Calculated properties

Formula & Space group & Functional & Result \\
\hline
Zr-Fe-Co compound Zr$_{4}$FeCo$_{3}$ & I4/mmm & DFT (r2SCAN) & plasma frequency 4.33 eV; rms Fermi velocity 4.70 ×10⁵ m/s; resistivity times mean free path 13.1 ×10⁻¹⁶ Ω m²; lowest plasma frequency 4.26 eV; highest plasma frequency 4.49 eV; resistivity times mean free path along best axis 12.8 ×10⁻¹⁶ Ω m² \\
Y-Zn-Ga-Sn compound Y$_{3}$ZnGa$_{3}$Sn$_{2}$ & P-62m & DFT (r2SCAN) & plasma frequency 3.09 eV; rms Fermi velocity 4.77 ×10⁵ m/s; resistivity times mean free path 26.8 ×10⁻¹⁶ Ω m²; lowest plasma frequency 2.96 eV; highest plasma frequency 3.15 eV; resistivity times mean free path along best axis 26.3 ×10⁻¹⁶ Ω m² \\
Nb-Fe-Ga compound NbFe$_{4}$Ga & F-43m & DFT (r2SCAN) & plasma frequency 2.71 eV; rms Fermi velocity 3.00 ×10⁵ m/s; resistivity times mean free path 21.8 ×10⁻¹⁶ Ω m²; spin polarisation of current 21 % \\
Ti-Mo-Ga compound Ti$_{4}$MoGa$_{3}$ & I4/mmm & DFT (r2SCAN) & plasma frequency 2.34 eV; rms Fermi velocity 2.38 ×10⁵ m/s; resistivity times mean free path 22.5 ×10⁻¹⁶ Ω m²; lowest plasma frequency 2.21 eV; highest plasma frequency 2.40 eV; resistivity times mean free path along best axis 21.2 ×10⁻¹⁶ Ω m² \\
Rh-Ir-Cu compound RhIrCu & P4/nmm & DFT (r2SCAN) & plasma frequency 6.69 eV; rms Fermi velocity 5.23 ×10⁵ m/s; resistivity times mean free path 6.12 ×10⁻¹⁶ Ω m²; lowest plasma frequency 5.38 eV; highest plasma frequency 7.26 eV; resistivity times mean free path along best axis 5.10 ×10⁻¹⁶ Ω m² \\
strontium platinum tin germanide (SrPtSn$_{2}$Ge) & I4mm & DFT (r2SCAN) & plasma frequency 3.80 eV; rms Fermi velocity 7.29 ×10⁵ m/s; resistivity times mean free path 26.2 ×10⁻¹⁶ Ω m²; lowest plasma frequency 3.76 eV; highest plasma frequency 3.82 eV; resistivity times mean free path along best axis 23.8 ×10⁻¹⁶ Ω m² \\
hafnium tantalum indium carbide (Hf$_{2}$TaInC$_{2}$) & P6$_{3}$/mmc & DFT (r2SCAN) & plasma frequency 3.71 eV; rms Fermi velocity 5.94 ×10⁵ m/s; resistivity times mean free path 22.1 ×10⁻¹⁶ Ω m²; lowest plasma frequency 2.90 eV; highest plasma frequency 4.06 eV; resistivity times mean free path along best axis 18.6 ×10⁻¹⁶ Ω m² \\
Y-Ni-Zn compound Y$_{2}$Ni$_{3}$Zn & Fmmm & DFT (r2SCAN) & plasma frequency 3.55 eV; rms Fermi velocity 3.36 ×10⁵ m/s; resistivity times mean free path 14.8 ×10⁻¹⁶ Ω m²; lowest plasma frequency 3.48 eV; highest plasma frequency 3.60 eV; resistivity times mean free path along best axis 14.5 ×10⁻¹⁶ Ω m² \\
Mg-Nb-Co compound MgNbCo$_{2}$ & Fm-3m & DFT (r2SCAN) & plasma frequency 3.86 eV; rms Fermi velocity 4.89 ×10⁵ m/s; resistivity times mean free path 16.8 ×10⁻¹⁶ Ω m² \\
Sc-Ni-Pd-Au compound Sc$_{4}$Ni$_{2}$PdAu & R-3m & DFT (r2SCAN) & plasma frequency 5.24 eV; rms Fermi velocity 5.48 ×10⁵ m/s; resistivity times mean free path 10.3 ×10⁻¹⁶ Ω m²; lowest plasma frequency 5.21 eV; highest plasma frequency 5.25 eV; resistivity times mean free path along best axis 10.3 ×10⁻¹⁶ Ω m² \\
strontium copper germanide (Sr$_{2}$CuGe$_{2}$) & C2/m & DFT (r2SCAN) & plasma frequency 2.45 eV; rms Fermi velocity 3.38 ×10⁵ m/s; resistivity times mean free path 30.3 ×10⁻¹⁶ Ω m²; lowest plasma frequency 1.58 eV; highest plasma frequency 3.32 eV; resistivity times mean free path along best axis 19.4 ×10⁻¹⁶ Ω m² \\
Ag-Zn-Ga compound Ag$_{3}$Zn$_{8}$Ga$_{2}$ & R-3m & DFT (r2SCAN) & plasma frequency 5.98 eV; rms Fermi velocity 9.03 ×10⁵ m/s; resistivity times mean free path 13.5 ×10⁻¹⁶ Ω m²; lowest plasma frequency 5.53 eV; highest plasma frequency 6.19 eV; resistivity times mean free path along best axis 12.9 ×10⁻¹⁶ Ω m² \\
scandium platinum sulfide (Sc$_{7}$Pt$_{2}$S$_{2}$) & Imm2 & DFT (r2SCAN) & plasma frequency 2.12 eV; rms Fermi velocity 2.15 ×10⁵ m/s; resistivity times mean free path 24.9 ×10⁻¹⁶ Ω m²; lowest plasma frequency 0.88 eV; highest plasma frequency 3.34 eV; resistivity times mean free path along best axis 10.5 ×10⁻¹⁶ Ω m² \\
La-Ni-In compound La$_{3}$Ni$_{2}$In$_{4}$ & C2/m & DFT (r2SCAN) & plasma frequency 2.35 eV; rms Fermi velocity 3.50 ×10⁵ m/s; resistivity times mean free path 33.7 ×10⁻¹⁶ Ω m²; lowest plasma frequency 1.60 eV; highest plasma frequency 3.16 eV; resistivity times mean free path along best axis 20.4 ×10⁻¹⁶ Ω m² \\
Sc-Mg-Ag compound Sc$_{3}$Mg$_{6}$Ag & P2$_{1}$/m & DFT (r2SCAN) & plasma frequency 2.78 eV; rms Fermi velocity 3.48 ×10⁵ m/s; resistivity times mean free path 24.0 ×10⁻¹⁶ Ω m²; lowest plasma frequency 2.53 eV; highest plasma frequency 3.07 eV; resistivity times mean free path along best axis 19.9 ×10⁻¹⁶ Ω m² \\
Y-Zr-Co compound YZr$_{2}$Co$_{9}$ & R-3m & DFT (r2SCAN) & plasma frequency 2.67 eV; rms Fermi velocity 1.88 ×10⁵ m/s; resistivity times mean free path 17.0 ×10⁻¹⁶ Ω m²; lowest plasma frequency 2.66 eV; highest plasma frequency 2.68 eV; resistivity times mean free path along best axis 16.7 ×10⁻¹⁶ Ω m² \\